| compound | case | method | remark | ΔE_seg for the lowest-energy segregation site, bulk MoSi2 substitutional reference (negative = attractive) [eV] |
|---|---|---|---|---|
| P substituting for Si at the coincidence interface of tetragonal MoSi2(110) with N-terminated TiN(111) | one solute atom per 0.71 nm², matched at 4:9 surface cells, rotated by 0.1°, TiN strained by 0.9% and 0.6% | PBEsol | not checked against measurements; an idealized interface, with no sites tried inside the TiN | -0.49 |